r²SCAN gives Ba2BiTaO6 in C2/m a bulk/shear modulus ratio of 2.95, a speed of sound (longitudinal) of 4.98 km/s, a shear-wave speed cs of 2.40 km/s, a Debye-averaged speed of sound of 2.70 km/s, a θ_Debye of 321 K and a minimum lattice thermal conductivity of 0.87 W/m·K.